First-principles data

Task: estimate the HSE06-D3(BJ)//r²SCAN+rVV10 result for the reaction [C2H3O2]* + Ru(cymene)(chd) → [C2H3O2]Ru(cymene)* + chd (Ru(cymene)(chd) = (1,3-cyclohexadiene)(p-cymene)ruthenium) at a full inhibitor layer of acetic acid (bound by AcOH + NH2* → C2H3O2* + NH3; 4.3 per nm²) on amorphous Si3N4 with 4.3 NH2 and 4.3 NH per nm² (1.16 nm² cell) (remark: not checked against measurements; from a constrained structure, not a true saddle; its edge-sharing tetrahedra may be unusually reactive; one patch of a glass that a learned potential made; the slab has a lower form; the true top may be higher).
Answer: apparent activation energy relative to the separated reactants 2.67 eV and reaction barrier from the adsorbed state 3.65 eV

Task: estimate the r²SCAN+rVV10 result for the reaction [S]* + HfCpCl3 → Cl* + [S]Hf(C5H5)Cl2* (HfCpCl3 = trichloro(cyclopentadienyl)hafnium) at a full inhibitor layer of butanethiol (bound by BuSH → C4H9* + S* + ½ H2; 2.7 per nm²) on bare W(110) (1.48 nm² cell) (remark: not checked against measurements; an unconfirmed saddle; the top may be a constrained point on the way into the layer).
Answer: apparent activation energy relative to the separated reactants 0.14 eV and reaction barrier from the adsorbed state 0.91 eV

Q: What does HSE06-D3(BJ)//r²SCAN+rVV10 give for the reaction O-H* + Mo(NtBu)2(NMe2)2 → O-Mo(NtBu)2(NMe2)* + HNMe2 (Mo(NtBu)2(NMe2)2 = bis(tert-butylimido)bis(dimethylamido)molybdenum) at a full inhibitor layer of (dimethylamino)trimethylsilane (bound by SiMe3(NMe2) + H* → SiC3H9* + C2H7N; 2.8 per nm²) on amorphous SiO2 surface with an OH density of 4.1 nm⁻² (1.45 nm² cell) (remark: not checked against measurements; one patch of a glass that a learned potential made; the slab has a lower form)?
A: The apparent activation energy relative to the separated reactants is 1.57 eV, the reaction barrier from the adsorbed state is 2.30 eV, the adsorbed-product state energy with respect to the isolated reactants is 1.56 eV and the reaction energy between isolated reactants and isolated products is 0.95 eV.

Q: What does optB88-vdW//r²SCAN+rVV10 give for the reaction Hf(NMe2)4 → C8H23HfN4* + H* (by C-H scission; Hf(NMe2)4 = tetrakis(dimethylamido)hafnium) at a full inhibitor layer of N,N-dimethylaniline (bound by PhNMe2 → C8H10N* + ½ H2; 1.9 per nm²) on clean Ru(0001) (1.57 nm² cell) (remark: not checked against measurements; the inhibitors move aside, over an unknown barrier)?
A: The apparent activation energy relative to the separated reactants is 0.60 eV, the reaction barrier from the adsorbed state is 1.65 eV, the ΔETS, inhibited minus uninhibited surface, each at its best site is 3.33 eV and the adsorbed-product state energy with respect to the isolated reactants is 0.11 eV.

Task: estimate the ωB97M-V//r²SCAN+rVV10 result for the reaction O-H* + Mo(MeCp)(CO)2(NO) → O-Mo(CO)2(NO)* + MeCpH (Mo(MeCp)(CO)2(NO) = dicarbonyl(methylcyclopentadienyl)(nitrosyl)molybdenum) at a full inhibitor layer of bis(dimethylamino)dimethylsilane (bound by SiMe2(NMe2)2 + H* → SiC4H12N* + C2H7N; 1.8 per nm²), less one molecule per cell, on amorphous Al2O3 surface with an OH density of 7.2 nm⁻² (1.11 nm² cell) (remark: not checked against measurements; one patch of a glass that a learned potential made; the slab has a lower form).
Answer: apparent activation energy relative to the separated reactants 0.55 eV, reaction barrier from the adsorbed state 1.80 eV, ΔETS, inhibited minus uninhibited surface, each at its best site -0.07 eV, adsorbed-product state energy with respect to the isolated reactants 0.14 eV and reaction energy between isolated reactants and isolated products 0.79 eV

Q: What does r²SCAN+rVV10 give for the reaction Mo(NtBu)2(NMe2)2 → Mo(NtBu)(NMe2)2* + NtBu* (Mo(NtBu)2(NMe2)2 = bis(tert-butylimido)bis(dimethylamido)molybdenum) at a full inhibitor layer of aniline (bound by aniline → C6H6N* + ½ H2; 2.6 per nm²) on clean Mo(110) (1.54 nm² cell) (remark: not checked against measurements; from a constrained structure, not a true saddle; its electronic state is in doubt)?
A: The apparent activation energy relative to the separated reactants is 6.40 eV, the reaction barrier from the adsorbed state is 7.35 eV and the ΔETS, inhibited minus uninhibited surface, each at its best site is 11.23 eV.

Q: What does rev-vdW-DF2//r²SCAN+rVV10 give for the reaction Ru(EtCp)2 → Ru(EtCp)* + EtCp* (Ru(EtCp)2 = bis(ethylcyclopentadienyl)ruthenium) at a full inhibitor layer of benzenethiol (bound by PhSH → C6H5S* + ½ H2; 5.4 per nm²), less one molecule per cell, on clean Cu(111) (1.48 nm² cell) (remark: not checked against measurements; a surface atom is drawn up, over an unknown barrier; from a constrained structure, not a true saddle)?
A: The apparent activation energy relative to the separated reactants is 3.31 eV, the reaction barrier from the adsorbed state is 3.83 eV and the ΔETS, inhibited minus uninhibited surface, each at its best site is 3.21 eV.

Task: estimate the PBE0-D3(BJ) on r²SCAN+rVV10 geometries result for the reaction Si-O + H2O → Si-OH + H-O of one molecule with one Si-O bond in glassy Si4O5N2 (at one 1.61 Å bond picked as typical, with the attacked Si bonded to 3 O and 1 N, and the leaving O to 2 Si at an angle of 149° to the bond) (remark: barely checked against measurements; a learned potential made the glass; probably about 0.2 eV too low, to judge by coupled cluster on molecules).
Answer: energy of the transition state with respect to the separated reactants (free molecule and glass) 1.92 eV and energy barrier relative to the most stable pre-reaction complex at the bond 1.99 eV

Q: What does r²SCAN+rVV10 give for the reaction O-H* + MoOF4 → O-MoF4(OH)* on hydroxylated (-111) surface of monoclinic ZrO2, with 4.5 bridging OH groups per nm² (1.33 nm² cell) (remark: this method missed its lab check on barriers; other bonds change too)?
A: The apparent activation energy relative to the separated reactants is -1.57 eV.

Task: estimate the r²SCAN+rVV10 result for the reaction AlMe2(OiPr) → AlMe(OiPr)* + Me* (AlMe2(OiPr) = isopropoxodimethylaluminium) on Cu2O(100) with 5.6 bridging OH/nm² (model of native copper oxide) (1.43 nm² cell) (remark: this method missed its lab check on barriers).
Answer: apparent activation energy relative to the separated reactants -0.82 eV

Q: What does PBE0-D3(BJ) on r²SCAN+rVV10 geometries give for the reaction Si-C + HF → Si-F + H-C of one molecule with one Si-C bond in OSG network (SiCOH) of composition Si32C16O48H32 whose bridging units are 25% CH2 (at one 1.87 Å bond picked for a low product, with the attacked Si bonded to 2 O and 2 C, and the leaving C to 2 H and 2 Si at angles of 107°, 111° and 116° to the bond) (remark: barely checked against measurements; the glass is a bond-switching model; probably about 0.2 eV too low, to judge by coupled cluster on molecules)?
A: The energy of the transition state with respect to the separated reactants (free molecule and glass) is 1.40 eV and the energy barrier relative to the most stable pre-reaction complex at the bond is 1.87 eV.

Task: estimate the rev-vdW-DF2//r²SCAN+rVV10 result for the reaction HfCl4 → HfCl3* + Cl* at a full inhibitor layer of aniline (bound by aniline → C6H6N* + ½ H2; 2.0 per nm²), less one molecule per cell, on clean Co(0001) (1.47 nm² cell) (remark: not checked against measurements; an unconfirmed saddle).
Answer: apparent activation energy relative to the separated reactants -2.15 eV, reaction barrier from the adsorbed state 0.09 eV and ΔETS, inhibited minus uninhibited surface, each at its best site -0.41 eV

Task: estimate the r²SCAN+rVV10 result for the reaction Si-CH3 + HF → Si-F + CH4 of one molecule with one Si-CH3 bond in low-k organosilicate glass (SiCOH) with a 1:1 CH3:Si ratio (Si22C22O33H66 supercell) (at one 1.84 Å bond picked as typical, with the attacked Si bonded to 3 O and 1 C, and the leaving C to 3 H and 1 Si at angles of 110°, 111° and 112° to the bond) (remark: barely checked against measurements; the glass is a bond-switching model; probably about 0.2 eV too low, to judge by coupled cluster on molecules).
Answer: energy of the transition state with respect to the separated reactants (free molecule and glass) 1.39 eV and energy barrier relative to the most stable pre-reaction complex at the bond 1.91 eV

Q: What does rev-vdW-DF2 on r²SCAN+rVV10 geometries give for the reaction Si-F + H2 → Si-H + HF of one molecule with one Si-F bond in Si36F8O68 model of FSG (SiOF) containing 7 atom % F (at one 1.59 Å bond picked for a low transition state, with the attacked Si bonded to F at 1.59, O at 1.60, O at 1.60 and O at 1.62 Å, and the leaving F to 1 Si) (remark: barely checked against measurements; the glass is a bond-switching model; probably about 0.2 eV too low, to judge by coupled cluster on molecules)?
A: The energy of the transition state with respect to the separated reactants (free molecule and glass) is 2.35 eV and the energy barrier relative to the most stable pre-reaction complex at the bond is 2.48 eV.

Task: estimate the optB88-vdW//r²SCAN+rVV10 result for the reaction O-[C3H9Si]* + Hf(NMe2)4 → O-Hf(NMe2)3* + [C3H9Si]NMe2 (Hf(NMe2)4 = tetrakis(dimethylamido)hafnium) at a full inhibitor layer of methoxytrimethylsilane (bound by SiMe3(OMe) + H* → SiC3H9* + CH4O; 2.5 per nm²) on amorphous HfO2 surface with an OH density of 6.7 nm⁻² (1.19 nm² cell) (remark: not checked against measurements; an unconfirmed saddle; one patch of a glass that a learned potential made; other bonds change too).
Answer: apparent activation energy relative to the separated reactants 0.61 eV and reaction barrier from the adsorbed state 1.77 eV

Q: What does r²SCAN+rVV10 give for the reaction O-H* + MoO2Cl2 → O-MoO2Cl* + HCl on amorphous Ta2O5 surface with an OH density of 4.7 nm⁻² (1.27 nm² cell) (remark: this method missed its lab check on barriers; a higher saddle may lie on the way; a lower path may exist; a proton moves first, over the path's highest saddle; one patch of a glass that a learned potential made; other bonds change too; the slab has a lower form)?
A: The transition-state energy (relative to the separated reactants, after a proton's move) is -1.25 eV.